Calculated properties

Calculations on a B_C-Be_Si pair in 4H-silicon carbide in P6_3mc, #186 (4H polytype, charge 0, spin 1/2, on the hexagonal site of Si and the quasi-cubic site of C, about Cs symmetry, nucleus: Si with 3 C at 1.87 to 1.90 Å and 1 B at 1.96 Å, 1.96 Å from the atom with the most spin, mean of 2 alike) with HSE06 (remark: this charge is never the stable one; probably depends on the cell's size; the isotropic part lacks core polarization) yield a principal ²⁹Si hyperfine value (smallest in size) of -10.5 MHz, a principal ²⁹Si hyperfine value (middle in size) of 10.8 MHz and a principal ²⁹Si hyperfine value (largest in size) of 11.6 MHz. With HSE06, we obtain for the Rh_i defect in c-silicon (charge +1, spin 1, about Td symmetry, nucleus: Si with 4 Si at 2.35 Å, 4.75 Å from the atom with the most spin, mean of 4 alike) (remark: the isotropic part lacks core polarization) a principal ²⁹Si hyperfine value (smallest in size) of 0.90 MHz, a principal ²⁹Si hyperfine value (middle in size) of 1.16 MHz and a principal ²⁹Si hyperfine value (largest in size) of 1.16 MHz. With HSE06, we obtain for a P_Ge-Sb_Si pair in zinc-blende SiGe (an ordered alloy, charge +1, spin 1/2, about C3v symmetry, nucleus: Si with 4 Ge at 2.40 Å, 10.25 Å from the atom with the most spin, mean of 3 alike) (remark: the isotropic part lacks core polarization) a principal ²⁹Si hyperfine value (smallest in size) of -6.79 MHz, a principal ²⁹Si hyperfine value (middle in size) of -7.15 MHz and a principal ²⁹Si hyperfine value (largest in size) of -8.93 MHz. Calculations on a P_Si-H_i pair in hafnon (hafnium orthosilicate) (charge -1, spin 1/2, about C1 symmetry, nucleus: Si with 4 O at 1.63 to 1.64 Å, 3.32 Å from the atom with the most spin) with HSE06 (remark: this charge is never the stable one; the isotropic part lacks core polarization) yield a principal ²⁹Si hyperfine value (smallest in size) of 0.05 MHz, a principal ²⁹Si hyperfine value (middle in size) of 3.43 MHz and a principal ²⁹Si hyperfine value (largest in size) of 3.50 MHz. With HSE06, we obtain for the Ir_Si defect in β-silicon nitride (charge -1, spin 1, about Cs symmetry, nucleus: Si with 4 N at 1.66 to 1.73 Å, 3.17 Å from the atom with the most spin) (remark: the ground state is unsure; the isotropic part lacks core polarization) a principal ²⁹Si hyperfine value (smallest in size) of -0.68 MHz, a principal ²⁹Si hyperfine value (middle in size) of -2.04 MHz and a principal ²⁹Si hyperfine value (largest in size) of -2.98 MHz.